DFT results

| compound | space group | functional | formation energy from the elements [eV/atom] |
|---|---|---|---|
| Y2PdZnAl4 | Amm2 | PET-OMat-S (machine-learned potential) | -0.6 |
| Pd₅InP | P4/mmm, tetragonal | r²SCAN | -0.6 |